Computed values

| formula | system | theory | remark | Ga 2p3/2 binding energy shift relative to Ga bonded to 3 C in gas-phase trimethylgallium [eV] |
|---|---|---|---|---|
| β-Si3N4(0001) (6.0 NH2/nm², 6.0 NH/nm²) | Ga atom (bonded to 3 C, and to N of the surface) of intact adsorbed GaMe3, 0.67 nm⁻² coverage | HSE06 ΔSCF on r2SCAN+rVV10 geometries | not checked against measurements | -3.13 |